A Ti atom (in C8H25N4Ti; bonded to 4 N, and to O of the surface) of reacted Ti(NMe2)4 (turned into C8H25N4Ti (with H from the slab, on O)) on hydroxylated anatase TiO₂(001) surface (4.7 terminal OH/nm²) (coverage 0.78 per nm²) was studied in PBEsol ΔSCF on r2SCAN+rVV10 geometries (remark: its lab check passed, but had no case like this; the real surface's full reconstruction is left out; other products may be lower; less sure for a transition metal in a compound), where its Ti 2p3/2 CLS relative to the substrate component equals -1.58 eV.